Computed values

Task: estimate the transition-state theory on rev-vdW-DF2//r²SCAN+rVV10 result for the reaction [C3H7O]* + MoCl5 → Cl* + [C3H7O]MoCl4 at a full inhibitor layer of isopropanol (bound by iPrOH → C3H7O* + ½ H2; 5.0 per nm²) on pristine TiN(100) (1.78 nm² surface unit cell, gas-phase pressure of 10 Pa) (remark: not checked against measurements; each molecule is taken to wait as the bound ion; from a constrained structure, not a true saddle; the adsorbed precursor is ionized, so this holds only at about one per cell; the final products' energy is unknown; with estimated vibrations).
Answer: log₁₀ of the net reaction rate per surface site (s⁻¹) at 250 °C, side reactions ignored -17.5, log₁₀ of the net reaction rate per surface site (s⁻¹) at 400 °C, side reactions ignored -12.5 and log₁₀ of the net reaction rate per surface site (s⁻¹) at 550 °C, side reactions ignored -10.6

Task: estimate the transition-state theory on rev-vdW-DF2//r²SCAN+rVV10 result for the reaction Hf(NMe2)4 → HfC8H24N4(H)* (in which the surface's O-H bond parts, with what it took from the surface in brackets; Hf(NMe2)4 = tetrakis(dimethylamido)hafnium) at a full inhibitor layer of 1,2-ethanedithiol (bound by ethanedithiol + OH* → C2H5S2* + H2O; 3.3 per nm²) on a-HfO2 (6.7 OH/nm²) (1.19 nm² surface unit cell, gas-phase pressure of 10 Pa) (remark: not checked against measurements; one patch of a glass that a learned potential made; with estimated vibrations).
Answer: log10(k/s⁻¹) from the adsorbed state at 250 °C 6.2

Q: What does rev-vdW-DF2//r²SCAN+rVV10 give for the reaction RuO4 → RuO3* + O* at a full inhibitor layer of isopropanol (bound by iPrOH → C3H7O* + ½ H2; 3.4 per nm²) on bare Cu(111) (1.48 nm² cell) (remark: not checked against measurements; the inhibitors move aside, over an unknown barrier)?
A: The transition-state energy relative to the separated reactants is -1.70 eV, the barrier height measured from the adsorbed state is 0.88 eV, the shift of the transition-state energy by the inhibitor, inhibited less uninhibited surface, each at its best site is 0.09 eV and the reaction energy to the adsorbed products, relative to the separated reactants is -2.34 eV.

Q: What does transition-state theory on optB88-vdW//r²SCAN+rVV10 give for the reaction [C7H17NO2Si]H* + Hf(NMe2)4 → [C7H17NO2Si]Hf(NMe2)3* + HNMe2 (Hf(NMe2)4 = tetrakis(dimethylamido)hafnium) at a full inhibitor layer of (3-aminopropyl)triethoxysilane (bound by APTES → SiC7H18NO2* + C2H5O*; 1.3 per nm²) on bare (110) face of tungsten (1.48 nm² surface unit cell, gas-phase pressure of 10 Pa) (remark: not checked against measurements; its electronic state is in doubt; the reference layer relaxed to a lower form; with estimated vibrations)?
A: The Arrhenius activation energy referenced to the adsorbed state at 250 °C is 0.65 eV and the log10(k/s⁻¹) from the adsorbed state at 250 °C is 2.3.

Q: What does rev-vdW-DF2//r²SCAN+rVV10 give for the reaction Ru(tmm)(CO)3 → Ru(tmm)(CO)2* + CO* (Ru(tmm)(CO)3 = tricarbonyl(trimethylenemethane)ruthenium) at a full inhibitor layer of (3-aminopropyl)triethoxysilane (bound by APTES → SiC9H22NO3* + ½ H2; 1.3 per nm²), less one molecule per cell, on bare (0001) face of ruthenium (slab cell with a surface area of 1.57 nm²) (remark: not checked against measurements; from a constrained structure, not a true saddle)?
A: The transition-state energy relative to the separated reactants is -3.41 eV and the shift of the transition-state energy by the inhibitor, inhibited less uninhibited surface, each at its best site is -0.07 eV.

Task: estimate the transition-state theory on ωB97M-V//r²SCAN+rVV10 result for the reaction O-H* + Ru(acac)2(CO)2 → O-Ru(acac)(CO)2* + Hacac (Ru(acac)2(CO)2 = bis(acetylacetonato)dicarbonylruthenium) at a full inhibitor layer of (dimethylamino)trimethylsilane (bound by SiMe3(NMe2) + H* → SiC3H9* + C2H7N; 0.7 per nm²) on SiOCH, modeled as methylated amorphous SiO2 with 2.8 Si-CH3 and 1.4 OH per nm² (1.45 nm² surface unit cell, gas-phase pressure of 10 Pa) (remark: not checked against measurements; from a constrained structure, not a true saddle; one patch of a glass that a learned potential made; the slab may have a lower form; the top may be a constrained point on the way into the layer; with estimated vibrations).
Answer: Arrhenius activation energy referenced to the adsorbed state at 250 °C 1.61 eV, log10(k/s⁻¹) from the adsorbed state at 250 °C -3.8, log10(k_−1/s⁻¹) for the reverse step at 250 °C 9.1 and log10 of the reactive sticking probability at 250 °C -16.1

Task: estimate the transition-state theory on ωB97M-V//r²SCAN+rVV10 result for the reaction O-H* + Si3H8 → O-SiH(SiH3)2* + H2 on amorphous Al2O3 with 7.2 OH per nm² (1.11 nm² cell, gas at 10 Pa) (remark: r2SCAN+rVV10 missed its lab check on sticking probabilities; a higher saddle may lie on the way; an unconfirmed saddle; an upper limit; from a constrained structure, not a true saddle; includes a surface proton's move; one patch of a glass that a learned potential made; other bonds change too; the slab has a lower form).
Answer: log10(k/s⁻¹) from the adsorbed state at 250 °C -0.6